Computed values

LAK run on SrRhAl4Si2 [P4/mmm] finished: density of states within about 0.2 eV of the Fermi level = 0.203 states/eV per atom
DFT (PBEsol) run on ZnPbPAs [R3m] finished: density of states within about 0.2 eV of the Fermi level = 0.096 states/eV per atom, shear modulus (Hill average) = 26.04 GPa, Young's modulus (Hill average) = 67.80 GPa, elastic constant C11 = 104.2 GPa, elastic constant C12 = 40.66 GPa, elastic constant C13 = 28.83 GPa
DFT (PBEsol) run on La2CuAu [Amm2] finished: density of states within about 0.2 eV of the Fermi level = 0.881 states/eV per atom, mean Fermi velocity = 3.036 10⁵ m/s, Drude plasma energy (mean over directions) = 3.252 eV, resistivity times mean free path, ρλ (mean over directions) = 17.92 10⁻¹⁶ Ω m²
DFT (PBEsol) run on Y4Ir2AgAuC2 [I4/mmm] finished: density of states within about 0.2 eV of the Fermi level = 0.304 states/eV per atom
AM05 run on In3AlN3As [Cm] finished: density of states within about 0.2 eV of the Fermi level = 0.111 states/eV per atom
r2SCAN meta-GGA run on NbRu3Co2 [P-6m2] finished: density of states within about 0.2 eV of the Fermi level = 1.099 states/eV per atom, spin polarisation near the Fermi level = 1.20 %, largest spin moment on one atom = 1.821 μB
HSE06 hybrid DFT run on YZnNiSn2 [I-4m2], in the YZnNiGe2 lattice finished: density of states within about 0.2 eV of the Fermi level = 0.158 states/eV per atom
rev-vdW-DF2 run on Mo4WRu [P4/mmm] finished: density of states within about 0.2 eV of the Fermi level = 1.008 states/eV per atom